{"formula": "zinc oxide ZnO", "sg": "No. 186", "case": "V_Zn at the c-type threading screw dislocation, Burgers vector [0001], line along [0001], lowest core structure found, one defect per 10.4 Å of line", "xc": "HSE06 on r2SCAN geometries", "remark": "the same calculation in r2SCAN missed its lab check in Si", "defect–dislocation binding energy at EF = EV + 0.39 eV, positive for attraction [eV]": 5.97, "defect–dislocation binding energy at EF = EV + 2.42 eV, positive for attraction [eV]": 1.99}
{"formula": "ScAl7N8", "sg": "Cm", "case": "K on Sc's site, an ordered alloy", "xc": "DFT-HSE06", "minimum K–N interatomic distance in charge state +2 [Å]": 2.31, "K displacement from the ideal lattice site, charge state +2 [Å]": 0.04, "minimum K–N interatomic distance in charge state +1 [Å]": 2.30, "K displacement from the ideal lattice site, charge state +1 [Å]": 0.06, "minimum K–N interatomic distance in charge state 0 [Å]": 2.28, "K displacement from the ideal lattice site, charge state 0 [Å]": 0.22}
{"formula": "reaction Mo(N(CH3)2)4(g) + 2 CH3OH(g) → Mo(s) + 4 HN(CH3)2(g) + 2 HCHO(g)", "xc": "CCSD(T) with measured sublimation enthalpies", "enthalpy change of the reaction at 298 K [eV]": -0.17}
{"formula": "one fluorine atom introduced into the amorphous TaN structure", "case": "in one cell, at the highest saddle of the easiest endless path, with nearby atoms Ta 2.10, Ta 2.10, Ta 2.20, Ta 2.32 Å away, without zero-point energy", "xc": "RPBE on rescaled r2SCAN geometries", "remark": "not checked against measurements; a most stable site has a host atom moved to another place, and a lower one may have been missed; an unconverged hop may be higher; for H in metallic glasses such barriers are mostly above the measured ones; a learned potential made the glass", "diffusion activation energy [eV]": 3.04}
{"formula": "a shorted capacitor of polar (Pca21) Hf0.5Zr0.5O2 (001) between Mo(110) electrodes", "case": "8 cation planes thick, ordered alloy, bcc Mo strained to fit the film, abrupt single-domain model, polarization counted from cubic fluorite, with Pt in place of the metal of the electrode's first plane at its top interface, polarized toward the top interface, at the interface that the polarization points toward", "xc": "r2SCAN+rVV10", "remark": "not checked against measurements; an electrode reconstructed; the film reconstructed here", "interlayer spacing between the last cation layer of the film and the first electrode layer [Å]": 2.57, "rumpling of the electrode's first atomic plane [Å]": 0.10, "areal charge density σ of the nearer electrode half from Bader analysis [e/nm²]": -2.75, "Bader atomic charge averaged over the film's outermost O atoms [e]": -1.25, "Δz_max of the film's O beyond its outermost cations [Å]": 0.37}
{"formula": "CO adsorbed on bare monoclinic ZrO2(001)", "case": "coverage 0.93 per nm², intact", "xc": "HSE06-D3//r2SCAN+rVV10", "remark": "the surface is metastable, as it has a lower form; a bond of the surface opens", "electronic adsorption energy ΔE_ads, exothermic negative [eV]": -1.48}
{"formula": "vapor-phase oxidative addition (OA) step RhCl(PF₃) + CH₃OH → RhH(CH₃O)Cl(PF₃)", "xc": "transition-state theory with Eckart tunneling on ωB97M-V//ωB97X-D3(BJ)", "remark": "this method missed its lab check on rates; needs a change of spin, so may be far slower; another path, which needs no crossing of spins, may set the rate; may be far slower at low pressure", "common logarithm of the limiting high-pressure second-order rate constant in cm³/(molecule·s) at 100 °C via the singlet pathway": -19.0, "common logarithm of the limiting high-pressure second-order rate constant in cm³/(molecule·s) at 200 °C via the singlet pathway": -18.2, "common logarithm of the limiting high-pressure second-order rate constant in cm³/(molecule·s) at 300 °C via the singlet pathway": -17.6, "common logarithm of the limiting high-pressure second-order rate constant in cm³/(molecule·s) at 400 °C via the singlet pathway": -17.1}
{"formula": "amorphous In₃GaZn₂O₈ capped with amorphous HfO₂", "case": "In atom (bonded to 4 O at 2.17 to 2.31 Å and 1 Zn at 2.65 Å; 1.9 Å from the defect's centre; 1.4 Å into the amorphous In3GaZn2O8 from the interface) at an O vacancy (charge 0; 0.4 Å into the amorphous HfO2 from the interface) in a stack", "xc": "HSE06 ΔSCF", "remark": "atoms' shifts narrowly missed their lab check; one small model of the interface", "In 3d CLS vs. the same atom with the defect absent [eV]": -0.75}
{"formula": "gallium nitride GaN", "case": "nitrogen-site arsenic complexed with nitrogen-site phosphorus, in its lowest form at each charge", "xc": "DFT-HSE06", "remark": "not checked against measurements", "relaxation volume at charge +2, Fermi level at the top of the valence band [Å^3]": 29.8, "relaxation volume (charge state +2, electron reservoir at the CBM) [Å^3]": 42.0, "∂E^f/∂ε_biax, (001) plane, tensile ε > 0, q = +2, EF = VBM [meV/%]": -461, "lowest slope of formation energy vs. tensile strain among defect orientations, uniaxial stress along [100], charge +2, Fermi level at the valence band maximum [meV/%]": -242, "max. dE_f/dε over orientations (uniaxial stress ∥ [100], tensile ε > 0, q = +2, EF = E_VBM) [meV/%]": 12}
{"formula": "a Ge vacancy near the interface of SiO2 on Si0.5Ge0.5(001) strained to Si", "case": "2.1 Å into the Si0.5Ge0.5 from interface 1, at a site bonded to 2 Ge + 2 Si", "xc": "DFT-HSE06", "remark": "one site in one model; the defect moves or rebonds away from this site; includes a wider rearrangement of the stack; the carrier is trapped on other atoms nearby; its rebonding leaves an atom further out short of a bond; this method missed its lab check", "effective correlation energy U for defect charge q = -1 [eV]": 0.22}
{"formula": "a-InGaZnO (In:Ga:Zn = 2:3:1)", "case": "O atom (neighbours Ga at 1.92 Å (which has 4 O), Ga at 1.99 Å (5 O), In at 2.29 Å (5 O), In at 2.49 Å (5 O); 2.53 Å from the defect) at an O vacancy (charge +2; the missing O was bonded to 2 In and 2 Ga; nearest metals Ga at 2.1 Å, In at 2.3 Å, Ga at 2.4 Å, In at 2.7 Å and Ga at 3.3 Å), 1 eV broadening, energy scale calibrated to ZnO's measured peak", "xc": "r2SCAN with half a core hole", "remark": "not checked against measurements; a learned potential made the glass", "O K-edge XAS peak cross-section (1st of 2 peaks) [Mb]": 1.57, "oxygen K-edge photoabsorption cross section at peak 2 of 2 [Mb]": 0.88}
{"formula": "an O vacancy with added NH near the interface of amorphous Al2O3 on amorphous InGaZn4O7", "case": "0.2 Å into the amorphous Al2O3 from interface 1", "xc": "DFT-HSE06", "remark": "one site in one model; a metastable level; the passivant doesn't stay bonded at the defect; this method missed its lab check", "thermodynamic charge-state transition energy (-1/-2) measured from the valence band top of amorphous InGaZn₄O₇ [eV]": 2.08}
{"formula": "CuAu-ordered AlGaAs₂", "case": "interstitial iron atom, an ordered alloy, in the growth that favours it most, with chemical potentials relative to the elements of 0 eV for Fe", "xc": "r2SCAN with HSE06 band edges", "remark": "a lower state may be missing; an unsure finite-size correction; not checked against measurements", "formation energy at the VBM for charge state +3 [eV]": 1.30}
{"formula": "gas-phase ligand exchange SnCl2 + Si(CH3)3(N(CH3)2) → Sn(N(CH3)2)Cl + SiCl(CH3)3", "xc": "CCSD(T)//ωB97X-D3(BJ)", "remark": "not checked against measurements", "enthalpy of reaction at 298 K [kJ mol⁻¹]": 8.0}
{"formula": "zinc indium gallium oxide ZnInGaO₄", "sg": "No. 160", "case": "vacant In lattice site, ordered model, charge -3", "xc": "HSE06 (partly with r2SCAN force constants) + T-matrix", "remark": "not checked against measurements; the defect's scattering is probably a little low; a charged defect's resonance can depend on the cell's size; the real, disordered material conducts heat much less well; a lower structure may have been missed; this charge state may not be the stable one", "lowest resonant phonon-scattering frequency, sharp or broad, from the scattering phase shifts [THz]": 3.1}
{"formula": "C", "sg": "Fd-3m", "case": "Si on C's site at the Frank partial of interstitial type, Burgers vector 1/3⟨111⟩, line along ⟨110⟩, fault plane (111), core structure: 5/7 ring, with every atom fourfold, one defect per 10.1 Å of line", "xc": "DFT-r2SCAN", "shortest interatomic distance to Si at the core in charge state 0 [Å]": 1.73, "Löwdin atomic charge of Si at the dislocation core (defect charge state 0) [e]": 1.20, "distance of the lowest-energy site from the dislocation core centre, charge state 0 [Å]": 1.5, "excess Voronoi volume, in the undecorated dislocation core, of the lowest-energy site for defect charge 0 [%]": 11.5}